Simulation summary

Compound	Space group	Theory	Average linear thermal expansion coefficient at 300 K from r2SCAN+U in the full quasi-harmonic approximation [ppm/K]	r²SCAN+U fraction of the positive part of CTE(300 K) compensated by modes with γ_i < 0 [%]
Cu3 Mg1 O14 V4	P1	r2SCAN+U	-1.2	133